DFT results

free-standing (001) slab of polar orthorhombic (Pca21) ZrO2 with 6 cation layers, polar axis along c, 1×2 supercell (53 Å²) with 2 OH⁻ adsorbed on the positive surface and 2 H⁺ on the negative surface, 2 Gd substituting for Zr and 1 oxygen vacancy, dopants in the outermost cation layer of the negative polar surface by r2SCAN+rVV10 (remark: not checked against measurements; includes a lasting rearrangement of the host) → E_sol vs. Gd2O3 (bixbyite, consumed) and ZrO2 (monoclinic, released) -0.381 eV per Gd
slab model of the monoclinic HfO2 (-111) surface (P21/c, free-standing, 6 cation layers), Gd-doped in the first subsurface cation layer, 2 Gd on Hf sites and 1 oxygen vacancy per 44 Å², unpassivated by r2SCAN+rVV10 (remark: not checked against measurements; includes a move of the O vacancy to the surface) → E_sol vs. Gd2O3 (bixbyite, consumed) and HfO2 (monoclinic, released) 0.282 eV per Gd, change in vacuum-level offset upon doping (face nearer the dopants minus far face) -0.32 eV